DFT results

At the HSE06 level, In substituting for Ag in Ag2Mg13 (No. 2) (1/6 substitution) shows a DOS within ~0.4 eV of E_F of 0.314 states/eV per atom.

At the PBEsol level, GaAlAuTi (No. 47) shows a DOS within ~0.4 eV of E_F of 0.484 states/eV per atom and a ΔH_mix relative to TiAuAl2 (P4/mmm) and TiAuGa2 (P4/mmm) of -1.850 meV/atom.

At the PBEsol+DMFT level, Os substituting for Ru (site 2 of 2) in RuCu3O6 (R-3) (1 in 4) shows a largest persistent d-electron local moment in the paramagnet of 1.771 Bohr magnetons and a highest instantaneous on-site magnetic moment of the d electrons of 2.329 Bohr magnetons.

At the PBEsol level, Ni substituting for Al (next to 8 Al and 4 Mn) in Al8Mn5 (No. 160) (1/16 substitution) (remark: doubtful) shows a ΔE_sub of -0.49 eV.

At the HSE06 level, the (11-20) surface of Cu2Ag (No. 164) (slab thickness = 4.0 Å) shows a calculated E_gap of 0.00 eV.

According to HSE06, a film with its surfaces parallel to the (110) planes of Cu2PdSc2 (about 12 Å thick, orientation given in the ordered crystal's axes, with nickel in place of the outermost copper) has a DOS within ~0.2 eV of E_F of 0.391 states/eV per atom.

At the r2SCAN level, a neutral F-site vacancy (site 4 of 6) in Ag3SbF12 (No. 2) (supercell size: 32 atoms) shows a maximum spin magnetic moment on a single atom of 0.561 Bohr magnetons.

At the HISS level, Mg2CaP2O8 (No. 147) shows a calculated direct band gap of 7.809 eV.

At the HSE06 level, the (100) surface of Rh4Ni5 (I4/mmm) (7.7 Å film) shows a maximum spin magnetic moment on a single atom of 1.285 Bohr magnetons.

According to r2SCAN, O substituting for N (site 2 of 4) in Zr2Ti4NbN7 (R-3m) (14.3% O) has an a of 3.088 Å, a unit-cell edge length c of 53.18 Å, a mean distance between the dopant and its 6 nearest neighbours of 2.225 Å and a volumetric strain based on volume per atom of 0.537 %.

At the rVV10 level, CoIrZr2 (No. 63) shows a DOS within ~0.4 eV of E_F of 0.616 states/eV per atom.

According to LDA, Sn3Si2C (No. 8) has a DOS within ~0.4 eV of E_F of 0.420 states/eV per atom.

At the LDA level, Au2YSi2 (No. 139) shows a DOS within ~0.4 eV of E_F of 0.250 states/eV per atom.

According to r2SCAN, Mg substituting for Ag in AgPd5Si (No. 123) (1/4 substitution) has a ΔE_sub of -1.68 eV.

According to r2SCAN, a neutral Ge interstitial in Sn4Ge3Si9 (No. 6) (supercell size: 32 atoms) has a maximum host-atom displacement of 0.183 Å.

According to AM05, Ge2Si5C (No. 156) has a DOS within ~0.4 eV of E_F of 0.086 states/eV per atom.

At the HSE06 level, the (11-20) surface of AuBaGe (No. 187) (slab thickness = 8.9 Å) shows a calculated E_gap of 0.00 eV.

At the rVV10 level, a neutral B vacancy (site 2 of 2) in BN (P-6m2) (48-atom cell) shows a net magnetic moment of the simulation cell (spin only) of 3 Bohr magnetons and a maximum spin magnetic moment on a single atom of 0.405 Bohr magnetons.

According to PBEsol, a neutral In-site vacancy (site 1 of 2) in AlIn2ScN4 (No. 10) (supercell size: 32 atoms) (remark: doubtful: the moment doesn't fit the electron count, so bands are partly filled on this k-mesh) has a net magnetic moment of the simulation cell (spin only) of 0.759 Bohr magnetons and a maximum spin magnetic moment on a single atom of 0.107 Bohr magnetons.

According to r2SCAN, the (11-20) surface of Al2Pd4TiHf (No. 187) (slab thickness = 4.2 Å) has a DOS within ~0.2 eV of E_F of 0.886 states/eV per atom.

According to MS1, the (100) surface of Cu2SnS3 (Cmc21) (11.4 Å film) has an EA of 4.44 eV.

At the r2SCAN level, the (110) surface of AgIn8 (I4/mmm) (13.9 Å film) shows a mean nearest-neighbour distance of 3.195 Å, a height difference between the highest and lowest nuclei in the film of 11.70 Å and a shortest interatomic distance of 3.173 Å.

At the vdW-DF level, the (100) surface of SrBa3 (No. 12) (slab thickness = 15.3 Å) (remark: doubtful: it includes the strain energy of another functional's geometry) shows a surface energy of 0.49 J/m^2.

At the HSE06 level, a film with its surfaces parallel to the (110) planes of Co2NbMg (slab thickness of about 9 Å) shows a magnetic moment of 0.53 μB/atom.